Calculated properties

* (110) surface of aluminum, initially bare, with 8.9 fluorine atoms added per square nanometer, recoil ejection of AlF from the surface, kick along the outward normal to the group AlF as a whole with ligands that it shared with its neighbours, which has 7 Al-Al and 1 F-Al bonds to the surface and whose Al lies 4.31 Å below the highest atom, 0.90 nm² cell at 0 K: r2SCAN mean Al-Al bond length between it and the surface before the kick 2.79 Å, F–Al internuclear separation for the bond holding it to the surface before the recoil is applied 1.80 Å, Al-F bond distance internal to the group, pre-kick 1.84 Å, sum of Bader charges over the group's atoms prior to recoil -0.51 e, initial Bader charge of the Al recoil atom 0.41 e, average Bader charge on the bonded Al neighbours prior to recoil 0.40 e